Computed values

K5Th2F13 in No. 36 by an optimally tuned hybrid (PBE-based) -> tuned share of exact exchange at short range 48.0 %, spread of the Wannier function that it's tuned on 0.70 Å²
CrVO3 in No. 1 by DFT-HSE06 -> band gap by HSE06 2.09 eV
Pd6AgGa3 in No. 12, no spin by DFT-PBE -> shear modulus 44 GPa, Young's modulus 120 GPa
Sr2Bi2MnO6 in No. 44 by DFT-r2SCAN -> formation energy -2.07 eV per atom
PdPt2Cl6 in No. 12 by r2SCAN+rVV10 -> theoretical band gap 0.47 eV
BaSeS in P4/mbm by DFT-r2SCAN -> volume 29.7 Å³ per atom
Sr3GaP3 in No. 64 by r2SCANh -> theoretical least direct gap 1.50 eV, density 3.78 g/cm³, energy above competing phases -51 meV/atom
Li2Mg3Te4 in No. 111 by HSEsol -> volume 29.4 Å³ per atom
HoS2 in No. 14 by DFT-PBE -> volume 19.9 Å³ per atom
Na2SnB3 in No. 166 by DFT-r2SCAN -> density 3.17 g/cm³, energy above competing phases 96 meV/atom, cohesive energy 4.07 eV/atom
Cu2CrSe4 in No. 121 by DFT-PBE -> formation energy -0.29 eV per atom
Tl6SnI10 in No. 163 by DFT-HSE06 -> theoretical least direct gap 1.41 eV